formula & symmetry & functional & result \\
\hline
Nb$_{12}$MnAl$_3$ & Pmmm, orthorhombic & r2SCAN & mean spins by Hirshfeld partitioning (Mn) 2.94 μB \\
Ti$_3$MnRu$_2$ & P4/mmm, tetragonal & r2SCAN & mean spins by Hirshfeld partitioning (Mn) 2.50 μB \\
Ni5CoSe8 & F-43m & r2SCAN & mean spins by Hirshfeld partitioning (Co) 1.87 μB \\
Ta$_4$FeNi & P4/mcc, tetragonal & r2SCAN & mean spins by Hirshfeld partitioning (Fe) 1.44 μB \\
TiTaMoCo & F$\bar{4}$3m, cubic & r2SCAN & mean spins by Hirshfeld partitioning (Co) 1.11 μB \\
KMnIrO$_6$ & P312, trigonal & r2SCAN & mean spins by Hirshfeld partitioning (Mn) 2.47 μB \\
Hf$_3$FeRu$_2$ & P4/mmm, tetragonal & r2SCAN & mean spins by Hirshfeld partitioning (Fe) 1.04 μB \\
Ta$_4$Mo$_3$Fe & Pmmm, orthorhombic & r2SCAN & mean spins by Hirshfeld partitioning (Fe) 1.51 μB \\